non-crystalline GeSe2, reaction Ge-Se + HF → Ge-F + H-Se of one molecule with one Ge-Se bond, state: pre-reaction complex, site: one bond selected for low TS energy, length: 2.56 Å, attacked Ge neighbours: 2 Se, leaving Se neighbours: 2 Ge, bond angle at leaving Se: 111° by r²SCAN+rVV10 (remark: a learned potential made the glass) => Ge···Se separation of the attacked centre and the leaving atom 2.62 Å, Ge···F separation of the attacked centre and the guest molecule's F 3.23 Å, r(F_mol···H_transferred) 0.97 Å, internuclear distance r from the migrating H to the leaving-group Se 2.09 Å